Q: What does r2SCAN+rVV10 with HSE06 band edges give for the monolayer TiS3/HfN (100) interface (remark: the sheet didn't stay whole; this method failed a lab check: a barrier's change between two contacts, against spectra)?
A: The Schottky barrier to the conduction band is 0.0975 eV and the Schottky barrier to the valence band is 1.02 eV.

Task: estimate the r2SCAN+rVV10 with HSE06 band edges result for the monoclinic HfTe3 (001)/monoclinic GaTe (20-1) interface (remark: this method failed a lab check: a barrier's change between two metals on one substrate).
Answer: Schottky barrier to the conduction band 1.45 eV and Schottky barrier to the valence band 0.204 eV

Q: What does r2SCAN+rVV10 with HSE06 band edges give for the CsCl-type SmRh (100)/monoclinic Zn2V2O7 (111) interface (remark: this method failed a lab check: a barrier's change between two metals on one substrate; 4f levels left out)?
A: The Schottky barrier to the conduction band is 0.340 eV and the Schottky barrier to the valence band is 3.11 eV.

Q: What does r2SCAN with HSE06 band edges give for the HfSi/CdS (10-10) interface (remark: this method failed a lab check: a barrier's change between two contacts on one III–V crystal; this method failed a lab check: a barrier's change between two nitrides or other such compounds on Si or Ge)?
A: The Schottky barrier to the conduction band is -0.00120 eV and the Schottky barrier to the valence band is 2.16 eV.

Task: estimate the r2SCAN+rVV10 with HSE06 band edges result for the fcc Au (111)/rhombohedral NaHoS2 (0001) interface (remark: this method failed a lab check: a barrier's change between two metals on one substrate; 4f levels left out).
Answer: Schottky barrier to the conduction band 2.68 eV and Schottky barrier to the valence band 0.430 eV

Task: estimate the r2SCAN+rVV10 with HSE06 band edges result for the tetragonal WSi2 (110)/rhombohedral InSe (0001) interface (remark: this method failed a lab check: a barrier's change between two metals on one substrate).
Answer: Schottky barrier to the conduction band -0.0644 eV and Schottky barrier to the valence band 1.19 eV

Q: What does r2SCAN+rVV10 with HSE06 band edges give for the monolayer WSSe (S side down)/RuO2 (110) interface (remark: this method failed a lab check: a barrier's change between two contacts, against spectra)?
A: The Schottky barrier to the conduction band is 1.38 eV and the Schottky barrier to the valence band is 0.546 eV.

Task: estimate the r2SCAN+rVV10 with HSE06 band edges result for the fcc Ag (100)/β-BeO2H2 (011) interface, lattice match 3 (remark: this method failed a lab check: a barrier's change between two metals on one substrate).
Answer: Schottky barrier to the conduction band 2.72 eV and Schottky barrier to the valence band 4.89 eV

Task: estimate the r2SCAN+rVV10 with HSE06 band edges result for the cubic YH2 (110)/tetragonal ZnGa2Se4 (100) interface (remark: this method failed a lab check: a barrier's change between two metals on one substrate).
Answer: Schottky barrier to the conduction band 0.426 eV and Schottky barrier to the valence band 2.00 eV

Task: estimate the r2SCAN+rVV10 with HSE06 band edges result for P-62m Pd2Si(0001) on Fm-3m CeO2(111) (remark: this method failed a lab check: a barrier's change between two metals on one substrate).
Answer: Schottky barrier to the conduction band 0.746 eV and Schottky barrier to the valence band 2.73 eV

Q: What does r2SCAN+rVV10 with HSE06 band edges give for the cubic CoAl (100)/4H SiC (10-10) interface (remark: this method failed a lab check: a barrier's change between two metals on one substrate)?
A: The Schottky barrier to the conduction band is 1.94 eV and the Schottky barrier to the valence band is 1.20 eV.

Task: estimate the r2SCAN+rVV10 with HSE06 band edges result for the cubic Cu3Au (111)/rhombohedral Al2O3 (01-12) interface (remark: this method failed a lab check: a barrier's change between two metals on one substrate).
Answer: Schottky barrier to the conduction band 3.99 eV and Schottky barrier to the valence band 4.21 eV

Task: estimate the r2SCAN+rVV10 with HSE06 band edges result for the monolayer MoSi2N4/Ti (0001) interface (remark: this method failed a lab check: a barrier's change between two contacts, against spectra).
Answer: Schottky barrier to the conduction band 0.196 eV and Schottky barrier to the valence band 2.18 eV

Task: estimate the r2SCAN+rVV10 with HSE06 band edges result for the hexagonal Ta3AlC2 (0001)/cubic GaP (110) interface (remark: this method failed a lab check: a barrier's change between two metals on one substrate).
Answer: Schottky barrier to the conduction band 0.828 eV and Schottky barrier to the valence band 1.38 eV

Task: estimate the r2SCAN+rVV10 with HSE06 band edges result for the orthorhombic Mo2C (101)/rhombohedral NaLuS2 (0001) interface (remark: this method failed a lab check: a barrier's change between two metals on one substrate).
Answer: Schottky barrier to the conduction band 1.02 eV and Schottky barrier to the valence band 2.23 eV

Task: estimate the r2SCAN+rVV10 with HSE06 band edges result for the B27-TiB (001)/sodalite-type Ca4Al6O13 (100) interface (remark: this method failed a lab check: a barrier's change between two metals on one substrate).
Answer: Schottky barrier to the conduction band 0.789 eV and Schottky barrier to the valence band 4.81 eV

Q: What does r2SCAN with HSE06 band edges give for Ta on Si(111)?
A: The Schottky barrier to the conduction band is 0.420 eV and the Schottky barrier to the valence band is 0.699 eV.
In the lab, Ta on Si shows a Schottky barrier for electrons of 0.59 eV (n-type Si, contact is silicide formed by reaction of the metal).

Q: What does r2SCAN+rVV10 with HSE06 band edges give for the WC-type MoP (10-10)/cubic Si (111) interface (remark: this method failed a lab check: a barrier's change between two metals on one substrate)?
A: The Schottky barrier to the conduction band is 0.485 eV and the Schottky barrier to the valence band is 0.631 eV.

Q: What does r2SCAN+rVV10 with HSE06 band edges give for the cubic ScAl3 (110)/trigonal CaMg2N2 (10-11) interface (remark: this method failed a lab check: a barrier's change between two metals on one substrate)?
A: The Schottky barrier to the conduction band is 1.10 eV and the Schottky barrier to the valence band is 2.21 eV.

Task: estimate the r2SCAN+rVV10 with HSE06 band edges result for the monolayer antimonene/Zn (0001) interface (remark: this method failed a lab check: a barrier's change between two contacts, against spectra).
Answer: Schottky barrier to the conduction band 0.788 eV and Schottky barrier to the valence band 0.681 eV

Q: What does r2SCAN+rVV10 with HSE06 band edges give for the orthorhombic V3B4 (001)/tetragonal MgF2 (100) interface (remark: this method failed a lab check: a barrier's change between two metals on one substrate)?
A: The Schottky barrier to the conduction band is 2.10 eV and the Schottky barrier to the valence band is 7.53 eV.

Q: What does r2SCAN+rVV10 with HSE06 band edges give for Fm-3m Au(100) on Pa-3 MgSe2(100) (remark: this method failed a lab check: a barrier's change between two metals on one substrate)?
A: The Schottky barrier to the conduction band is 1.38 eV and the Schottky barrier to the valence band is 1.29 eV.

Task: estimate the r2SCAN+rVV10 with HSE06 band edges result for the fcc Cu (111)/tetragonal BaAl2Te4 (100) interface (remark: this method failed a lab check: a barrier's change between two metals on one substrate).
Answer: Schottky barrier to the conduction band 0.412 eV and Schottky barrier to the valence band 1.60 eV

Q: What does r2SCAN+rVV10 with HSE06 band edges give for the orthorhombic Pd2B (010)/rhombohedral La4Ti3O12 (01-12) interface (remark: this method failed a lab check: a barrier's change between two metals on one substrate)?
A: The Schottky barrier to the conduction band is 1.78 eV and the Schottky barrier to the valence band is 2.72 eV.

Task: estimate the r2SCAN+rVV10 with HSE06 band edges result for Ni (111) bonded to BaF2 (111).
Answer: Schottky barrier to the conduction band 3.50 eV

Task: estimate the r2SCAN+rVV10 with HSE06 band edges result for the cubic SrPd2 (100)/cubic Si (100) interface (remark: this method failed a lab check: a barrier's change between two metals on one substrate).
Answer: Schottky barrier to the conduction band 0.649 eV and Schottky barrier to the valence band 0.466 eV

Q: What does r2SCAN with HSE06 band edges give for the NbSi2/AlP (001) interface (remark: this method failed a lab check: a barrier's change between two contacts on one III–V crystal; this method failed a lab check: a barrier's change between two nitrides or other such compounds on Si or Ge)?
A: The Schottky barrier to the conduction band is 0.715 eV and the Schottky barrier to the valence band is 1.54 eV.

Task: estimate the r2SCAN+rVV10 with HSE06 band edges result for Pm-3m MgAu(110) on Fm-3m MnO(100) (remark: this method failed a lab check: a barrier's change between two metals on one substrate).
Answer: Schottky barrier to the conduction band 1.22 eV and Schottky barrier to the valence band 1.79 eV

Task: estimate the r2SCAN with HSE06 band edges result for LaSi on GaSb(110) (remark: this method failed a lab check: a barrier's change between two contacts on one III–V crystal; this method failed a lab check: a barrier's change between two nitrides or other such compounds on Si or Ge).
Answer: Schottky barrier to the conduction band 0.268 eV and Schottky barrier to the valence band 0.270 eV

Q: What does r2SCAN with HSE06 band edges give for the TiSi2/BeTe (001) interface (remark: this method failed a lab check: a barrier's change between two contacts on one III–V crystal; this method failed a lab check: a barrier's change between two nitrides or other such compounds on Si or Ge)?
A: The Schottky barrier to the conduction band is 1.55 eV and the Schottky barrier to the valence band is 0.862 eV.

Task: estimate the r2SCAN+rVV10 with HSE06 band edges result for Fm-3m Au(111) on Pnma BaSi2O5(100) (remark: this method failed a lab check: a barrier's change between two metals on one substrate).
Answer: Schottky barrier to the conduction band 4.65 eV and Schottky barrier to the valence band 2.03 eV

Task: estimate the r2SCAN+rVV10 with HSE06 band edges result for Sb (0001) bonded to LiCl (110).
Answer: Schottky barrier to the conduction band 4.11 eV